When cubic WO3 is calculated with LAK (remark: doubtful: it includes the strain energy of another functional's geometry), the formation energy is -2.37 eV/atom. In experiments on it, the formation enthalpy is -2.18 eV/atom (ReO3 type). We ran GGA-PBE on NbTi3Si2Ge2 (Pmmm) and found that its lattice constant a is 3.641 Å, its lattice constant b is 4.598 Å, its lattice constant c is 7.534 Å, its density is 5.767 g/cm³, its mean distance to the nearest neighbour is 2.612 Å and its shortest distance from Ge to its first shell of neighbours is 2.614 Å. We ran PBE+D3(BJ) on ZrNbSe4 (P-3m1) and found that its formation energy is -1.05 eV/atom. When fluorite-type SiO2 (Fm-3m) is calculated with PBE0@PBE, the computed band gap is 4.04 eV. When SiO2 (phase not stated) is measured, the band gap is 9.0 eV (indirect). We ran GGA-PBEsol on KNaH2O2 (Pm) and found that its formation energy is -1.33 eV/atom. We ran GGA-PBE on Na2NbNO6 (R32) and found that its computed smallest direct gap is 2.178 eV. When BaAl4 (I4/mmm) is calculated with GGA-PBE, the density of states within about 0.2 eV of the Fermi level is 0.267 states/eV per atom, the Drude plasma energy (mean over directions) is 3.834 eV, the Drude plasma energy (in the basal plane) is 4.420 eV, the Drude plasma energy (along c) is 2.243 eV, the resistivity times mean free path, ρλ (mean over directions) is 25.38 10⁻¹⁶ Ω m² and the resistivity times mean free path, ρλ (in the basal plane) is 19.59 10⁻¹⁶ Ω m². We ran GFN1-xTB (tight binding) on HfTi3O8 (P2/m) and found that its volume is 9.8 Å³/atom. We ran r²SCAN on MnP-type NiSi (Pnma) (-1.5% biaxial strain in the (001) plane, other dimensions held) and found that its mean distance to the nearest neighbour is 2.247 Å, its shortest distance from Ni to its first shell of neighbours is 2.247 Å and its longest distance from Ni to its first shell of neighbours is 2.665 Å. When CaHfO2S (P4/mmm) is calculated with GGA-PBE, the lowest optical phonon at the zone centre (negative if imaginary) is -195.1 cm⁻¹. When WMo2Si6 (C222) (-1.6% uniaxial strain along [010]) is calculated with TPSS, the volume is 13.2 Å³/atom. We ran GGA-PBEsol on HfMoSi (Pnma) and found that its lattice constant a is 6.902 Å, its lattice constant b is 3.455 Å, its lattice constant c is 8.136 Å, its density is 10.36 g/cm³, its mean distance to the nearest neighbour is 2.566 Å and its shortest distance from Hf to its first shell of neighbours is 2.709 Å. We ran r²SCAN on Nb4Te3 (R-3m) (on the lattice of Bi4Te3) (remark: doubtful) and found that its density of states within about 0.2 eV of the Fermi level is 0.617 states/eV per atom. We ran PET-MAD-S 1.6 (machine-learned potential) on TiVSi4 (P21/m) and found that its formation energy is -0.43 eV/atom. When Ga2Al3As4Sb (R3m) (+2.4% biaxial strain in the (10-10) plane) is calculated with GFN1-xTB (tight binding), the energy relative to the unstrained cell is 8.341 meV/atom and the mean in-plane stress, positive in tension is 2.372 GPa. We ran r²SCAN on Ag5MnF8 (P-1) and found that its net magnetic moment is 0.29 μB/atom. We ran GGA-PBEsol on δ-TiH2 (uniaxial ε_[111] = +2.4%, ε⊥ = 0) and found that its density of states within about 0.2 eV of the Fermi level is 0.546 states/eV per atom, its mean Fermi velocity is 1.868 10⁵ m/s, its energy relative to the unstrained cell is 1.216 meV/atom and its uniaxial stress, positive in tension is 3.214 GPa. When SbGa2AlN4 (P-42m) is calculated with revPBE, the density of states within about 0.2 eV of the Fermi level is 0.212 states/eV per atom. When a nanosheet of C (in-plane uniaxial ε = +1%, ⊥ shortest lattice translation) is calculated with rSCAN, the work function is 4.36 eV. We ran GW (G0W0@PBE) on Ga2AlP3 (P3m1) and found that its computed smallest direct gap is 2.550 eV. When PbCaSn2O6 (P4/mmm) is calculated with GGA-PBEsol, the formation energy is -1.80 eV/atom. We ran GGA-PBE on LaRu2Ge2 (I4/mmm) (+1% biaxial strain in the (110) plane) and found that its volume is 19.6 Å³/atom. We ran GGA-PBEsol on BaBr2 (Fm-3m) (lattice fixed to that of BaCl2) and found that its Poisson's ratio (Hill average) is 0.392, its longitudinal speed of sound in a polycrystal is 3.660 km/s, its transverse speed of sound in a polycrystal is 1.543 km/s and its elastic Debye temperature is 164.6 K. We ran rVV10 on GeSSe (P3m1) and found that its formation energy is -0.16 eV/atom.